Crystal  Space group  Functional  Remark  Result
R-3 YI3(0001) on P63/mmc LaSeF(0001)  -  r²SCAN+rVV10  -  work of separation 0.194 J/m²; shortest distance across 3.28 Å; interface dipole -0.168 eV
Sn(100) on Zr-ended CaZrO3(010) (orthorhombic perovskite structure)  -  r²SCAN+rVV10 with HSE06 band edges  -  electron barrier 1.93 eV
HfSe2 on PtTeSe  -  r²SCAN+rVV10 with HSE06 band edges  this method failed a lab check: barrier for holes  hole barrier from the lower sheet into the upper 0.222 eV
F-43m CuI(110) on P63/mmc MoSe2(0001), fit 2  -  r²SCAN+rVV10 with HSE06 band edges  -  valence offset (film less substrate) -0.198 eV; conduction offset (film less substrate) 0.956 eV
1L-HgI2/1L-InSe  -  r²SCAN+rVV10 with HSE06 band edges  this method failed a lab check: barrier for holes  hole barrier from the lower sheet into the upper -0.0209 eV
Pm-3m ZrRu(100) on Fm-3m CaS(100)  -  r²SCAN+rVV10  this method failed a lab check: work of separation  work of separation 1.64 J/m²
hexagonal Ti2AlC(0001) on a cubic CdS(110) substrate, coincidence cell 3  -  r²SCAN+rVV10  this method failed a lab check: work of separation  work of separation 2.79 J/m²
SrMgGe  #129  r2SCAN  -  shear modulus 33.6 GPa; Young's modulus 80.3 GPa
Al2Hf5N3  R-3m  r2SCAN  -  density 11.09 g/cm³; energy above competing phases 33 meV/atom; cohesive energy 6.65 eV/atom; states at Fermi level 0.34 per eV per atom
fcc Al(111) on a cubic ErSb(100) substrate  -  r²SCAN+rVV10  -  work of separation 1.02 J/m²; shortest distance across 2.82 Å; contact potential -0.0420 eV
TiMoAl6  #123  r2SCAN  -  shear modulus 106 GPa; Young's modulus 251 GPa
P63/mmc GaS(0001) on R-3c Al2O3(0001)  -  r²SCAN+rVV10  -  work of separation 0.377 J/m²; shortest distance across 2.78 Å; interface dipole -0.513 eV